Computed values

PBE0-D3(BJ)/SMD//B3LYP-D4 predicts that Y-O bond breaking by aqueous HF/H3O⁺ etchant in the Y(OH)2(H2O)-OSi(OH)3 cluster model of Y silicate (pathway with the new ligand coordinating to the metal first, 3 additional explicit waters, preformed etchant complex at 1 mol/L) (remark: this method missed its lab check; in ωB97M-V/SMD it lies below a neighboring minimum, so is no barrier from that side; includes the metal's uptake of water; the metal may hold too few waters; forms with a further bridge, which can be much lower, were left out) has a Gibbs free energy of TS2 (2 H transfers) relative to the separated reactants at 25 °C of -131.7 kJ mol⁻¹ and a ΔG‡ for Y-O bond cleavage via TS3 measured from the separated reactants at 25 °C of -116.5 kJ mol⁻¹. PBE0-D3(BJ)/SMD//B3LYP-D4 predicts that hydrolytic cleavage of the germanium–silicon bond of the SiGe model compound Ge(OH)2F-SiH3 by H2O in an aqueous medium (in neat water with 3 additional explicit waters, associative route) (remark: this method missed its lab check; in ωB97M-V/SMD it lies below a neighboring minimum, so is no barrier from that side) has a Gibbs energy of the Ge–Si cleavage transition state (TS2) at 25 °C measured from the reactants at infinite separation of 168.1 kJ mol⁻¹. r²SCAN-D4/SMD//B3LYP-D4 gives hydrolytic cleavage of the gallium–arsenic bond of the GaAs model compound Ga(OH)2(H2O)-AsH2 by H2O in an aqueous medium (pure-water hydrolysis, 2 explicit water molecules added) (remark: this method missed its lab check; in ωB97M-V/SMD it lies below a neighboring minimum, so is no barrier from that side; includes the metal's uptake of water; the metal may hold too few waters) a Gibbs energy of the Ga–As cleavage transition state (TS2) at 25 °C measured from the reactants at infinite separation of 20.3 kJ mol⁻¹. ωB97M-V/C-PCM//B3LYP-D4 predicts that the Si-O hydrolysis step in acidic wet etching of SiO2 (modeled by the Si(OH)2F-OSiH3 cluster) with aqueous H3O⁺ (2 added explicit waters, c(etchant) = 1 mol/L, along the associative path) (remark: this method missed its lab check; in ωB97M-V/SMD it lies below a neighboring minimum, so is no barrier from that side; the vibrations don't confirm a saddle; probably too high, as the hydronium must stay beside the bond) has a relative free energy of the second transition structure (H transfer) at 25 °C, with the sum of the isolated reactants set to zero of 83.5 kJ mol⁻¹. LC-ωPBE-D3(BJ)/SMD//B3LYP-D4 predicts that the aqueous cleavage of the Ge-H bond of Ge(SiH3)2(OH)-H (a cluster model of SiGe) by OH⁻ (3 further explicit waters, etchant at 1 mol/L, associative path) (remark: this method missed its lab check; no saddle was found, so a constrained structure stands in for it) has a Gibbs energy of the Ge–H cleavage transition state (TS2) at 25 °C measured from the reactants at infinite separation of 107.3 kJ mol⁻¹. LC-ωPBE-D3(BJ)/SMD//B3LYP-D4 predicts that the wet-etch step in which liquid water breaks the Si-C bond of Si(CH2SiH3)2F-CH2SiH3 (cluster model for SiC or SiCO) (in neat water with 3 additional explicit waters, associative route) (remark: this method missed its lab check; in ωB97M-V/SMD it lies below a neighboring minimum, so is no barrier from that side) has a relative free energy of the second transition structure (H transfer) at 25 °C, with the sum of the isolated reactants set to zero of 109.9 kJ mol⁻¹. ωB97M-V/C-PCM//B3LYP-D4 predicts that the aqueous cleavage of the In-O bond of In(OH)2(H2O)-OIn(OH)2(H2O) (a cluster model of In2O3) by HF2⁻ with NH4⁺ (3 further explicit waters, etchant at 1 mol/L, its parts already together, a path on which the metal first binds the new group) (remark: this method missed its lab check; no saddle was found, so a constrained structure stands in for it; in ωB97M-V/SMD it lies below a neighboring minimum, so is no barrier from that side; includes the metal's uptake of water; the metal may hold too few waters; forms with a further bridge, which can be much lower, were left out) has a Gibbs energy of the In–O cleavage transition state (TS2) at 25 °C measured from the reactants at infinite separation of -58.0 kJ mol⁻¹. ωB97M-V/C-PCM//B3LYP-D4 predicts that rupture of the Si–O linkage of Si(OSiH3)2(OH)-OSiH3 (a molecular model of SiO2) on attack by HF together with HCl in water (reactants plus 3 explicit H2O, preformed etchant complex conc. 1 M, associative mechanism) (remark: this method missed its lab check; in ωB97M-V/SMD it lies below a neighboring minimum, so is no barrier from that side) has a relative free energy of the second transition structure (H transfer) at 25 °C, with the sum of the isolated reactants set to zero of 38.9 kJ mol⁻¹. ωB97M-V/C-PCM//B3LYP-D4 gives Si–N bond cleavage in Si(CH3)(NH2)2-NHSiH3 (a cluster model of SiCN) by HF2⁻ in aqueous solution (3 added explicit waters, c(etchant) = 1 mol/L, along the associative path) (remark: this method missed its lab check; in ωB97M-V/SMD it lies below a neighboring minimum, so is no barrier from that side) a Gibbs free energy of TS2 (2 H transfers) relative to the separated reactants at 25 °C of 59.5 kJ mol⁻¹ and a TS3 free energy referenced to the free reactants (H transfer, 25 °C) of 56.2 kJ mol⁻¹. ωB97M-V/SMD//B3LYP-D4 predicts that H2SO4-assisted water attack on B(OH)2–OSi(OH)3 with B–O bond rupture in the aqueous phase (molecular model of borosilicate glass) (reactants plus 3 explicit H2O, preformed etchant complex conc. 1 M, associative mechanism) (remark: this method missed its lab check; in ωB97M-V/SMD it lies below a neighboring minimum, so is no barrier from that side) has a Gibbs free energy of TS2 (2 H transfers) relative to the separated reactants at 25 °C of 48.8 kJ mol⁻¹. PBE0-D3(BJ)/SMD//B3LYP-D4 predicts that aqueous-phase Ge–H bond breaking by F⁻ attack on a GeH(GeH3)(OH)–H cluster representing germanium (3 added explicit waters, c(etchant) = 1 mol/L, along the associative path) (remark: this method missed its lab check; no saddle was found, so a constrained structure stands in for it) has a Gibbs energy of the Ge–H cleavage transition state (TS2) at 25 °C measured from the reactants at infinite separation of 144.0 kJ mol⁻¹. ωB97M-V/SMD//B3LYP-D4 predicts that the aqueous cleavage of the Si-O bond of SiF3-OSO2OH (a cluster model of SiO2 in sulfuric acid) by HF with H3O⁺ (reactants plus 3 explicit H2O, preformed etchant complex conc. 1 M, associative mechanism) (remark: this method missed its lab check; in ωB97M-V/SMD it lies below a neighboring minimum, so is no barrier from that side) has a Gibbs energy of the Si–O cleavage transition state (TS2) at 25 °C measured from the reactants at infinite separation of -30.4 kJ mol⁻¹. ωB97M-V/SMD//B3LYP-D4 predicts that the Si(OH)3-N(SiH3)2 + NH3 reaction in water (Si–N bond breaking, silicon nitride cluster model) (3 added explicit waters, c(etchant) = 1 mol/L, along the associative path) (remark: this method missed its lab check; in ωB97M-V/SMD it lies below a neighboring minimum, so is no barrier from that side) has a Gibbs energy of the Si–N cleavage transition state (TS2) at 25 °C measured from the reactants at infinite separation of 89.1 kJ mol⁻¹. r²SCAN-D4/SMD//B3LYP-D4 gives the aqueous cleavage of the Si-N bond of SiF3-NHSiH3 (a cluster model of silicon nitride) by water (3 further explicit waters, in pure water, associative path) (remark: this method missed its lab check; in ωB97M-V/SMD it lies below a neighboring minimum, so is no barrier from that side) a relative free energy of the second transition structure (H transfer) at 25 °C, with the sum of the isolated reactants set to zero of -3.7 kJ mol⁻¹. DLPNO-CCSD(T)/CBS//B3LYP-D4 plus ωB97M-V/SMD solvation gives the splitting of Si(OH)3-OH at its Si-O bond by NH3 with water as the solvent (3 added explicit waters, c(etchant) = 1 mol/L, along the associative path) (remark: this method missed its lab check; in ωB97M-V/SMD it lies below a neighboring minimum, so is no barrier from that side) a Gibbs free energy of TS2 (2 H transfers) relative to the separated reactants at 25 °C of 115.3 kJ mol⁻¹ and a Gibbs free energy of TS3 (Si-O bond cleavage and H transfer) relative to the separated reactants at 25 °C of 118.0 kJ mol⁻¹. ωB97M-V/SMD//B3LYP-D4 gives Si-Ge bond breaking by H3PO4(aq) in SiGe modeled as a SiH2(GeH3)-GeH3 cluster (3 extra explicit H2O, [etchant] = 1 M, direct route, no adduct) (remark: this method missed its lab check; in ωB97M-V/SMD it lies below a neighboring minimum, so is no barrier from that side) a relative free energy of the second transition structure (H transfer) at 25 °C, with the sum of the isolated reactants set to zero of 103.2 kJ mol⁻¹. ωB97M-V/C-PCM//B3LYP-D4 predicts that the aqueous cleavage of the Si-N bond of Si(NH2)3-NHSi(NH2)3 (a cluster model of silicon nitride) by OH⁻ (3 further explicit waters, etchant at 1 mol/L, associative path) (remark: this method missed its lab check; in ωB97M-V/SMD it lies below a neighboring minimum, so is no barrier from that side) has a relative free energy of the second transition structure (H transfer) at 25 °C, with the sum of the isolated reactants set to zero of 54.5 kJ mol⁻¹. LC-ωPBE-D3(BJ)/SMD//B3LYP-D4 gives the solution-phase oxidation by HO2⁻ of the Ge–Si linkage in Ge(SiH3)3–SiH3 (a cluster mimicking SiGe, with water as solvent) (multistep oxidation in 1 M etchant with 3 extra explicit solvent waters) (remark: this method missed its lab check; no saddle was found, so a constrained structure stands in for it) a Gibbs energy of the Ge–Si cleavage transition state (TS2) at 25 °C measured from the reactants at infinite separation of 32.2 kJ mol⁻¹. DLPNO-CCSD(T)/CBS//B3LYP-D4 plus ωB97M-V/SMD solvation gives Si–N bond cleavage by aqueous HF2⁻ in the silicon nitride cluster model Si(NH2)3-NHSiH3 (3 added explicit waters, c(etchant) = 1 mol/L, along the associative path) (remark: this method missed its lab check; in ωB97M-V/SMD it lies below a neighboring minimum, so is no barrier from that side) a relative free energy of the second transition structure (H transfer) at 25 °C, with the sum of the isolated reactants set to zero of 33.3 kJ mol⁻¹. ωB97M-V/C-PCM//B3LYP-D4 gives the aqueous cleavage of the Ge-Si bond of Ge(OSiH3)2(SiH3)-SiH3 (a cluster model of SiGe under its native oxide) by water (direct reaction in pure water with 3 more waters included explicitly, no intermediate adduct) (remark: this method missed its lab check; in ωB97M-V/SMD it lies below a neighboring minimum, so is no barrier from that side) a Gibbs free energy of TS2 (2 H transfers) relative to the separated reactants at 25 °C of 163.7 kJ mol⁻¹. r²SCAN-D4/SMD//B3LYP-D4 predicts that the aqueous cleavage of the Si-O bond of Si(OSi(OH)3)F2-OSi(OH)3 (a cluster model of SiO2) by water (in neat water with 3 additional explicit waters, associative route) (remark: this method missed its lab check; in ωB97M-V/SMD it lies below a neighboring minimum, so is no barrier from that side) has a relative free energy of the second transition structure (H transfer) at 25 °C, with the sum of the isolated reactants set to zero of 14.1 kJ mol⁻¹. ωB97M-V/SMD//B3LYP-D4 predicts that the aqueous cleavage of the Ge-H bond of Ge(SiH3)(OH)2-H (a cluster model of SiGe) by F⁻ (3 further explicit waters, etchant at 1 mol/L, associative path) (remark: this method missed its lab check; no saddle was found, so a constrained structure stands in for it; in ωB97M-V/SMD it lies below a neighboring minimum, so is no barrier from that side) has a Gibbs energy of the Ge–H cleavage transition state (TS2) at 25 °C measured from the reactants at infinite separation of 127.4 kJ mol⁻¹. LC-ωPBE-D3(BJ)/SMD//B3LYP-D4 predicts that the In-Sb hydrolysis step in acidic wet etching of InSb (modeled by the InCl2(H2O)-SbH2 cluster) with aqueous H3O⁺ (3 more waters included explicitly, 1 mol dm⁻³ etchant, proceeds by hydrolysis) (remark: this method missed its lab check; no saddle was found, so a constrained structure stands in for it; includes the metal's uptake of water; the metal may hold too few waters) has a Gibbs energy of the In–Sb cleavage transition state (TS2) at 25 °C measured from the reactants at infinite separation of 49.8 kJ mol⁻¹. r²SCAN-D4/SMD//B3LYP-D4 predicts that the aqueous cleavage of the B-O bond of B(OH)2-OPO(OH)2 (a cluster model of borophosphosilicate glass) by acid hydrolysis with H3O⁺ (3 added explicit waters, c(etchant) = 1 mol/L, along the associative path) (remark: this method missed its lab check; in ωB97M-V/SMD it lies below a neighboring minimum, so is no barrier from that side; probably too high, as the hydronium must stay beside the bond) has a relative free energy of the second transition structure (H transfer) at 25 °C, with the sum of the isolated reactants set to zero of 22.4 kJ mol⁻¹. ωB97M-V/SMD//B3LYP-D4 predicts that the aqueous cleavage of the Si-N bond of Si(NH2)3-NHSiH3 (a cluster model of silicon nitride) by water (helped by acetic acid) (3 added explicit waters, c(etchant) = 1 mol/L, along the associative path) (remark: this method missed its lab check; in ωB97M-V/SMD it lies below a neighboring minimum, so is no barrier from that side) has a relative free energy of the second transition structure (H transfer) at 25 °C, with the sum of the isolated reactants set to zero of -6.5 kJ mol⁻¹. ωB97M-V/SMD//B3LYP-D4 gives the attack of aqueous NH3 on SiH(SiH3)2–H (molecular model of Si) with Si–H bond rupture (3 extra explicit H2O, [etchant] = 1 M, direct route, no adduct) (remark: this method missed its lab check; in ωB97M-V/SMD it lies below a neighboring minimum, so is no barrier from that side) a relative free energy of the second transition structure (H transfer) at 25 °C, with the sum of the isolated reactants set to zero of 152.8 kJ mol⁻¹. PBE0-D3(BJ)/SMD//B3LYP-D4 gives the aqueous cleavage of the Si-N bond of Si(OH)-NH at a corner of the cage Si4(NH)6, whose other corners bear H (a cluster model of silicon nitride) by acid hydrolysis with H3O⁺ (3 added explicit waters, c(etchant) = 1 mol/L, along the associative path) (remark: this method missed its lab check; in ωB97M-V/SMD it lies below a neighboring minimum, so is no barrier from that side) a Gibbs free energy ΔG at 25 °C of the second transition state, in which the Si–N bond breaks and H is transferred, referenced to infinitely separated reactants of -15.7 kJ mol⁻¹. r²SCAN-D4/SMD//B3LYP-D4 predicts that the aqueous cleavage of the Si-O bond of SiF3-OSi(CH3)3 (a cluster model of a silylated oxide or low-k film) by water (helped by H3PO4) (3 further explicit waters, etchant at 1 mol/L, associative path) (remark: this method missed its lab check; in ωB97M-V/SMD it lies below a neighboring minimum, so is no barrier from that side) has a relative free energy of the second transition structure (H transfer) at 25 °C, with the sum of the isolated reactants set to zero of 15.1 kJ mol⁻¹. LC-ωPBE-D3(BJ)/SMD//B3LYP-D4 gives the aqueous cleavage of the Hf-N bond of Hf(OH)3-NHHf(OH)3 (a cluster model of the oxidised surface of a nitride of Hf) by HF (3 further explicit waters, etchant at 1 mol/L, a path on which the metal first binds the new group) (remark: this method missed its lab check; no saddle was found, so a constrained structure stands in for it; includes the metal's uptake of water; the metal may hold too few waters; forms with a further bridge, which can be much lower, were left out) a Gibbs energy of the Hf–N cleavage transition state (TS2) at 25 °C measured from the reactants at infinite separation of -146.2 kJ mol⁻¹. ωB97M-V/C-PCM//B3LYP-D4 gives Si–Ge bond cleavage in Si(GeH3)2F-GeH3 (a cluster model of SiGe) by OH⁻ in aqueous solution (3 added explicit waters, c(etchant) = 1 mol/L, along the associative path) (remark: this method missed its lab check; no saddle was found, so a constrained structure stands in for it) a Gibbs energy of the Si–Ge cleavage transition state (TS2) at 25 °C measured from the reactants at infinite separation of -19.2 kJ mol⁻¹. PBE0-D3(BJ)/SMD//B3LYP-D4 predicts that the aqueous cleavage of the Ga-As bond of Ga(OH)2(H2O)-AsH2 (a cluster model of GaAs) by OH⁻ (no further explicit waters, etchant at 1 mol/L, hydrolysis) (remark: this method missed its lab check; in ωB97M-V/SMD it lies below a neighboring minimum, so is no barrier from that side; includes the metal's uptake of water; the metal may hold too few waters; with so few waters the separated reactants lie too high, so the etchant seems too reactive) has a relative free energy of the second transition structure (H transfer) at 25 °C, with the sum of the isolated reactants set to zero of -26.7 kJ mol⁻¹. PBE0-D3(BJ)/SMD//B3LYP-D4 gives the reaction of HF2⁻(aq) with the silicon nitride model cage Si4(NH)6 that breaks the Si–N bond of SiH-NH at one corner (remaining corners terminated with H) (3 added explicit waters, c(etchant) = 1 mol/L, along the associative path) (remark: this method missed its lab check; in ωB97M-V/SMD it lies below a neighboring minimum, so is no barrier from that side) a Gibbs energy of the Si–N cleavage transition state (TS2) at 25 °C measured from the reactants at infinite separation of -30.8 kJ mol⁻¹.